| formula | space group | case | functional | remark | result |
|---|---|---|---|---|---|
| 4H-carborundum | No. 186 | Cu_C center, 4H, C(k) site, neutral charge state, 3 unpaired electrons, defect concentration 1×10²⁰ cm⁻³, directionally averaged | PBEsol (partly with r2SCAN force constants) + T-matrix and Boltzmann transport | the same calculation in r2SCAN missed its lab check; leaves out scattering by the defect's spin or reorientation; from a small supercell, whose images affect the defect strongly | drop in κ_lat at room temperature 63 %; extra thermal resistivity at room temperature 4.0 m K/kW |
| ZrO2 in the polar orthorhombic Pca2_1 structure with La replacing 6.25% and Ge replacing 3.12% of the cations, charge-balanced by vacancies on 1.56% of the O sites | - | zero external stress, one Zr29La2GeO63 SQS supercell, one domain, index 1 for the long axis and 3 for the polar axis, pointing along P relative to fluorite | r2SCAN+rVV10 | - | clamped-ion e33 0.56 C/m2; ion-relaxation contribution to e33 -1.68 C/m2; clamped-ion elastic stiffness constant c33 420 GPa |
| H-terminated Si(110) (one H per surface Si atom) | - | etch step (*Si)(*SiH)SiCl2 → the surface without it + SiCl2(g) (SiCl2 leaving; once the site has reacted with 1 HCl), in-plane cell area of 1.25 nm² | HSE06-D3(BJ)//r2SCAN+rVV10 | r2SCAN+rVV10 missed its lab check on barriers | activation energy Ea 1.84 eV; reverse activation barrier with respect to the adsorbed final state 0.63 eV |
| silicon-rich amorphous SiN:H network in which H makes up 13% of the atoms (Si52N56H16 cell) | - | reaction Si-N + HF → Si-F + H-N of one molecule with one Si-N bond, search over bonds of this kind, lowest result | r2SCAN on r2SCAN+rVV10 geometries | the same calculation in r2SCAN+rVV10 missed its lab check on reaction energies; the glass is a bond-switching model | reaction energy ΔE referenced to the isolated molecule and the bare glass, negative if favorable -1.75 eV |
| unsupported 10-cation-layer HfO2 (112) slab cleaved from the tetragonal P42/nmc phase | - | 3.6 x 3.6 x 5.2 Å reference cell for hkl, uncovered surfaces | r2SCAN+rVV10 | not checked against measurements; the film left that phase as it relaxed, and what it became depends on the search; the k-mesh can miss a band edge | VBM depth below the mean vacuum level of the two faces 5.85 eV; Eea averaged over the two sides 1.59 eV; calculated energy gap (counting any surface states) 4.26 eV |
| CF2/Ru(0001), clean surface | - | molecular adsorption, coverage 0.99 nm⁻² | r2SCAN+rVV10 | - | surface deformation energy 0.13 eV; molecular deformation energy on adsorption 0.28 eV; ΔE_int of the deformed adsorbate and slab -3.31 eV; nonlocal correlation contribution to the adsorption energy (dispersion) -0.25 eV; zero-point energy change upon adsorption (ΔZPE) 0.05 eV; top harmonic vibrational wavenumber of the adsorbate 1054 cm-1 |
| B4 zinc monoxide | - | Bi_Zn center, defects of charge +1, no scattering by free electrons or holes, mean over crystal directions | r2SCAN + T-matrix and Boltzmann transport | this method missed its lab check on dopants that give free carriers; the defect's scattering is probably a little low | lattice thermal conductivity at room temperature for a defect concentration of 1 × 10¹⁷ cm⁻³ 47.9 W/(m K); κ_lat(300 K) at a defect concentration of 1×10¹⁸ cm⁻³ 46.5 W/(m K); κ_lat(300 K) at a defect concentration of 1×10¹⁹ cm⁻³ 39.7 W/(m K); lattice thermal conductivity κL (300 K, 1e20 defects/cm³) 23.5 W/(m K); lattice thermal conductivity κL (300 K, 1e21 defects/cm³) 7.58 W/(m K) |
| gas-phase dissociative electron attachment e⁻ + CF3C≡CH → CF3 + C2H⁻ | - | parent molecule: 3,3,3-trifluoropropyne | B2GP-PLYP-D3(BJ)//ωB97X-D3(BJ) | not checked against measurements | thermochemical threshold Eth(0 K) 2.36 eV |
| NiSi (nickel monosilicide) | No. 62 | Mo_Si center | RPBE | not checked against measurements | ΔEf relative to the most stable Mo site (Ni-rich limit set by E_f = 0 for a native defect) 0.26 eV; ΔEf relative to the most stable Mo site (Si-rich limit set by E_f = 0 for a native defect) 4.01 eV; formation energy relative to the most stable Mo site, at the midpoint of the chemical potential range 2.14 eV |
| aqueous cleavage of the Si-O bond of C6H18O3Si3 (SMILES C[Si]1(C)O[Si](C)(C)[O:2][Si:1](C)(C)O1, between its mapped atoms) by water | - | neat H₂O, direct path not via an adduct, 3 added explicit H₂O | r2SCAN-D4/SMD//B3LYP-D4 | this method missed its lab check | Gibbs energy change ΔG for forming the prereaction complex from the separated reactants at 25 °C 23.1 kJ/mol; Gibbs free energy of the transition state (Si–O formation, Si–O cleavage and 4 H transfers) relative to the separated reactants at 25 °C 129.1 kJ/mol; G_rel of the product complex (25 °C, reference: infinitely separated reactants) 15.1 kJ/mol |
| low quartz (silicon(IV) oxide) | - | Cd_Si center, spin magnetic moments of 1 and 0 μB in charge states -1 and -2, respectively | HISS | the carrier changes its orbital on the way; such barriers missed their lab check, and real ones can be far lower | classical electron-capture energy barrier from the crossing of the configuration-coordinate curves, initial charge -1 2.09 eV; nonradiative electron capture barrier in the Marcus approximation, charge state -1 before capture 2.07 eV; activation barrier for capture of a hole at charge -2, Marcus model 0.86 eV |
| O-site N dopant in amorphous InGaZnO (In/Ga/Zn = 1/4/1) | - | EF = EC, relative to ½N2 and ½O2, O site bonded in the pristine host to Ga at 1.85, 1.90 and 2.13 Å and Zn at 2.20 Å | DD-PBE0 | a learned potential made the glass; not checked against measurements, and a related check on crystals missed; a single hole may be bound too weakly; one site in one model | formation energy in charge state 0 4.72 eV |
| unsupported 6-cation-layer ZrO2 (110) slab cleaved from the tetragonal P42/nmc phase | - | reference cell for hkl: 3.6 × 3.6 × 5.2 Å, adsorbate loading per face: 2 HCl per 26 Å² | r2SCAN+rVV10 | the same calculation in HSE06 missed its lab check; it may have no barrier to the lower form; sensitive to the arrangement of H; only metastable; the k-mesh can miss a band edge | IE from the bulk valence band edge (two-face mean) 8.96 eV |
| cleavage of the Mo–O bond by the oxygen atom of NH2OH in a MoO2(OH)-OMoO2OH cluster representing MoO3 in water | - | extra explicit waters: 3, etchant: 1 M, path: new group binds to the metal first | ωB97M-V/SMD//B3LYP-D4 | this method missed its lab check; in ωB97M-V/SMD it lies below a neighboring minimum, so is no barrier from that side; includes the metal's uptake of water; the metal may hold too few waters; forms with a further bridge, which can be much lower, were left out | free energy of the second transition state (Mo–O bond breaking and hydrogen transfer) with respect to the isolated reactants at 25 °C 17.3 kJ/mol |
| dissociation of adsorbed cyclo[CH(SiI)CHCHCHCH] into adsorbed Cp and adsorbed SiI on Ru/Si-terminated CsCl-type RuSi(110) | - | - | RPBE//rev-vdW-DF2 | not checked against measurements | reaction energy relative to isolated adsorbed species, without coadsorbate interactions 0.35 eV |
| H abstraction from SiH2OCH(CH2N(CH3)2)(CH3)* by the Si-terminated NiSi2(111) surface to give SiHOCH(CH2N(CH3)2)(CH3)* and H* | - | - | rev-vdW-DF2 | this method missed its lab check | energy barrier for the surface reaction from the adsorbed initial state 0.98 eV |
| the gas-phase ion-pair formation e⁻ + GeCl3(NHtBu) → GeCl3⁻ + NHtBu⁺ (rearranged) + e⁻ | - | - | PBE0-D3(BJ)//ωB97X-D3(BJ) | not checked against measurements | thermochemical threshold Eth(0 K) 4.44 eV |
| SiHCl* → SiH* + Cl* on the Si-terminated TaSi2(10-12) surface | - | - | optB88-vdW//rev-vdW-DF2 | the same calculation in rev-vdW-DF2 missed its lab check | energy barrier for the surface reaction from the adsorbed initial state 0.58 eV |
| monoclinic ZrO2 (space group P21/c) with cerium at a cation fraction of 12.5% filling one adjacent cation plane after another, the planes being normal to the polar phase's a axis | - | no external stress, supercell composition Zr28Ce4O64 | r2SCAN+rVV10 | - | mean net Bader charge of Ce 2.40 e; mean net Bader charge of Zr 2.68 e; mean net Bader charge of O -1.32 e |
| splitting of the Si–N linkage of Si(OSiH3)2(OH)-NHSiH3 (a molecular model of silicon oxynitride) by a molecule of HF in aqueous media | - | associative attack at 1 molar etchant, with 3 more water molecules included explicitly | LC-ωPBE-D3(BJ)/SMD//B3LYP-D4 | this method missed its lab check | Gibbs energy change ΔG for forming the prereaction complex from the separated reactants at 25 °C 26.1 kJ/mol; relative Gibbs energy of TS1 (Si-F bond forming and H transfer, 25 °C, separated reactants taken as zero) 56.2 kJ/mol; relative free energy ΔG of the adduct IM1 at 25 °C (separated reactants taken as zero) 49.1 kJ/mol; relative Gibbs energy of the adduct INT2 (25 °C, separated reactants as zero) 0.5 kJ/mol; ΔG(separated reactants → Si-N cleavage TS3) at 25 °C 9.7 kJ/mol; G_rel of the product complex (25 °C, reference: infinitely separated reactants) -16.4 kJ/mol |
| Ru2Si | No. 62 | V_Ru center, 4c Ru position, closest atom Si at 2.44 Å | RPBE + defect scattering theory | not checked against measurements | isotropic average of the dilute-limit defect resistivity per at.% 47.0 μΩ cm per at.% |
| HCOOH* → HCOO* + H* on Cp-precovered Mo(110) (2.3 Cp/nm²) | - | A = 1.75 nm² | harmonic transition-state theory on RPBE//rev-vdW-DF2 | any barrier to entering the layer is left out | log10 of the reactive sticking coefficient at 300 °C, neglecting site blocking by the layer -5.5 |
| initially bare Ge(100), with buckled dimers (p(2×2)), after adsorbing 3.1 HBr per nm² | - | 1.28 nm² cell | r2SCAN+rVV10 | - | average Bader charge, before surface modification, on surface Ge atoms that receive 1 added Br 0.10 e; mean net atomic charge (Bader) after modification, surface Ge with 1 added Br neighbors 0.38 e; dbb(Ge–Ge), mean over intact back bonds, before modification, surface Ge bonded to 1 added Br 2.529 Å; mean interatomic distance along intact Ge–Ge back bonds in the modified surface, for surface Ge binding 1 added Br 2.469 Å |
| Ta2NiSe5 (TNSe) | No. 63 | structure optimized with r2SCAN, axes chosen so that c > b > a | r2SCAN + spin-orbit coupling | without dispersion, so weakly bound layers or chains may lie too far apart | average carrier speed at the Fermi level 2.51 ×10⁵ m/s |